| crystal | space group | system | functional | remark | result |
|---|---|---|---|---|---|
| α-gallium(III) nitride | - | Au$_{\mathrm{Ga}}$ center, q = -2 | r2SCAN meta-GGA | - | q$_{Bader}$(N) for one atom 2.2 Å from the defect center -1.51 e; mean QTAIM charge q(N) of 3 atoms 2.3 Å from the centre of the defect -1.54 e; mean QTAIM charge q(Ga) of 3 atoms 3.1 Å from the centre of the defect 1.62 e; mean QTAIM charge q(Ga) of 6 atoms 3.2 Å from the centre of the defect 1.62 e; mean QTAIM charge q(Ga) of 2 atoms 3.3 Å from the centre of the defect 1.62 e |
| niobium metal | Im-3m, no. 229 | N–vacancy complex, N coordinated by 6 Nb | r2SCAN meta-GGA | - | Bader charge on N -1.70 e; nitrogen atomic volume V from Bader partitioning 9.8 Å3 |
| cubic boron nitride | - | C$_{\mathrm{N}}$–Va$_{\mathrm{B}}$, charge -2, atom: N with 3 B at 1.47 to 1.49 Å, 1.7 Å from the defect | r2SCAN meta-GGA | - | N Bader charge q (ground state) -2.15 e; defect-induced change in the Bader charge on nitrogen 0.04 e |
| clean (0001)-oriented α-Al$_{2}$O$_{3}$ surface | - | N atom (bonded to 2 C and Si, and to Al of the surface) of intact adsorbed SiH3(NiPr2), surface coverage 0.73 nm⁻² | r2SCAN on r2SCAN+rVV10 geometries | at best metastable, as a reacted form is lower | ground-state QTAIM charge of N -1.56 e; net Bader charge of the core-ionized nitrogen atom, core-hole charge included -1.36 e; gain in QTAIM electron population of the adsorbate due to the core hole (exaggerates the charge transfer) 0.12 |
| (111)-oriented TiN with O on every N site of the next growth layer and H attached to one of every three such O atoms | - | N atom (in C4H12N, which has no bond to the surface; bonded to 3 H and C; donating 2 H bonds to O) of reacted BuNH2 (turned into C4H12N (with H from the slab, with no bond to the surface)), surface coverage 1.08 nm⁻² | r2SCAN on r2SCAN+rVV10 geometries | an idealized termination; other products may be lower | ground-state QTAIM charge of N -1.27 e |
| pristine Ru(0001) | - | N atom (bonded to 2 H and C, and to Ru of the surface) of intact adsorbed tBuNH2, surface coverage 0.99 nm⁻² | r2SCAN on r2SCAN+rVV10 geometries | - | ground-state QTAIM charge of N -1.17 e; net Bader charge of the core-ionized nitrogen atom, core-hole charge included -1.27 e; gain in QTAIM electron population of the adsorbate due to the core hole (exaggerates the charge transfer) 0.49 |
| an extra N atom in amorphous TaN | - | in one cell, at the highest saddle of the easiest endless path, with nearby atoms Ta 1.95, Ta 2.06, Ta 2.09 Å away | r2SCAN meta-GGA | a learned potential made the glass | N Bader charge -1.43 e; approximate partial volume of N 13.6 Å3; greatest distance moved by a host atom (one of the nitrogen atoms) 0.97 Å |
| bare W(110) | - | N atom (bonded to C and N, and to W of the surface) of intact adsorbed 1,2,4-triazole, coverage 0.88 per nm² | r2SCAN on r2SCAN+rVV10 geometries | - | ground-state QTAIM charge of N -0.82 e; net Bader charge of the core-ionized nitrogen atom, core-hole charge included -0.85 e; gain in QTAIM electron population of the adsorbate due to the core hole (exaggerates the charge transfer) 0.78 |
| β-Si3N4 | P63/m | O on N's site next to Si on N's site, charge 0, on the N site with 3 Si at 1.73 to 1.74 Å | r2SCAN meta-GGA | - | q$_{Bader}$(N) for one atom 4.1 Å from the defect center -2.32 e; q$_{Bader}$(N) for one atom 4.6 Å from the defect center -2.31 e |
| TiAl3 | I4/mmm | interstitial N, most stable site, N next to 4 Al and 2 Ti | r2SCAN meta-GGA | - | Bader charge on N -2.43 e; nitrogen atomic volume V from Bader partitioning 14.0 Å3 |
| clean wurtzite ZnO(10-10) | - | N atom (in C6H18HfN3; bonded to 2 C and Hf, and to Zn of the surface; one of 2 alike) of the adsorbed product of the step Hf(NMe2)4 → Hf(NMe2)3* + NMe2*, surface coverage 0.75 nm⁻² | r2SCAN on r2SCAN+rVV10 geometries | the product may have lower forms | ground-state QTAIM charge of N -1.25 e; net Bader charge of the core-ionized nitrogen atom, core-hole charge included -1.20 e; gain in QTAIM electron population of the adsorbate due to the core hole (exaggerates the charge transfer) 0.27; range of initial-state N 1s core-level shifts among like atoms (max − min) 0.08 eV |
| α-quartz silicon dioxide | P3$_{2}$21, no. 154 | N$_{\mathrm{O}}$–Na$_{\mathrm{i}}$, charge 0, atom: N with 2 Si at 1.63 Å and 1 Na at 2.32 Å, part of the defect | r2SCAN meta-GGA | - | N Bader charge q (ground state) -2.27 e |
| wurtzite aluminum nitride | P6$_{3}$mc, no. 186 | N$_{\mathrm{i}}$ center, q = -3 | r2SCAN meta-GGA | - | q$_{Bader}$(N) for one atom 0.0 Å from the defect center -2.38 e; q$_{Bader}$(Al) for one atom 1.8 Å from the defect center 2.38 e; mean QTAIM charge q(Al) of 4 atoms 2.0 Å from the centre of the defect 2.42 e; q$_{Bader}$(N) for one atom 2.4 Å from the defect center -2.36 e; mean QTAIM charge q(N) of 4 atoms 2.5 Å from the centre of the defect -2.38 e; q$_{Bader}$(Al) for one atom 2.7 Å from the defect center 2.40 e |
| bare Mo(110) | - | N atom (bonded to 3 F, and to Mo of the surface) of intact adsorbed NF3, coverage 0.89 per nm² | r2SCAN on r2SCAN+rVV10 geometries | at best metastable, as a reacted form is lower | ground-state QTAIM charge of N 0.69 e; net Bader charge of the core-ionized nitrogen atom, core-hole charge included 0.24 e; gain in QTAIM electron population of the adsorbate due to the core hole (exaggerates the charge transfer) 1.10 |
| additional N atom in a-Ti$_{37}$Al$_{27}$C$_{36}$ | - | in one cell, at the most stable site, with nearby atoms Al 1.93, Ti 2.08, Ti 2.10, Ti 2.17, Ti 2.24, Ti 2.25 Å away | r2SCAN meta-GGA | a learned potential made the glass | N Bader charge -2.02 e; approximate partial volume of N 2.4 Å3; greatest distance moved by a host atom (one of the titanium atoms) 1.20 Å |
| HfSiO4 | I41/amd | N on O's site next to a vacancy of O, charge -1, atom: N with 1 Si at 1.67 Å and 2 Hf at 2.03 to 2.11 Å, part of the defect | r2SCAN meta-GGA | - | N Bader charge q (ground state) -1.91 e |